DFT results

We ran HSE06 hybrid DFT on a B dopant on a Hf site (B_Hf) in HfO2 in Pca21 (remark: further charges may be stable) and found that its (+/3+) charge transition level above the VBM is 0.77 eV, its (+/3+) charge transition level below the CBM is 5.31 eV, its (-/+) charge transition level above the VBM is 1.22 eV and its (-/+) charge transition level below the CBM is 4.86 eV.
When Se on Zn's site in CdZn7Se8 in F-43m (site 24g at 0.0 0.25 0.25) is calculated with r²SCAN with HSE06 band edges (remark: further charges may be stable), the (+/2+) charge transition level above the VBM is 0.13 eV, the (+/2+) charge transition level below the CBM is 2.09 eV, the (0/+) charge transition level above the VBM is 0.58 eV, the (0/+) charge transition level below the CBM is 1.64 eV, the (2-/0) charge transition level above the VBM is 1.74 eV and the (2-/0) charge transition level below the CBM is 0.47 eV.
When S on W's site in 3R-WS2 in R3m is calculated with DD-RSH-CAM, the (-/0) charge transition level above the VBM is 0.82 eV, the (-/0) charge transition level below the CBM is 0.81 eV, the (2-/-) charge transition level above the VBM is 1.43 eV and the (2-/-) charge transition level below the CBM is 0.21 eV.
We ran HSE06 hybrid DFT on interstitial Co in MgO in Fm-3m and found that its (-/0) charge transition level above the VBM is 6.44 eV and its (-/0) charge transition level below the CBM is 0.10 eV.